Simulation summary

PBEsol on HSE06 geometries gives zinc-site potassium in wurtzite zinc monoxide (P6_3mc) (charge 0, spin 1/2, about Cs symmetry, nucleus: Zn with 4 O at 1.95 to 1.98 Å, 4.67 Å from the atom with the most spin, mean of 2 alike) (remark: another electronic state than HSE06's; the sign means little, as η is near 1) a ⁶⁷Zn electric quadrupole coupling e²qQ/h of -3.56 MHz.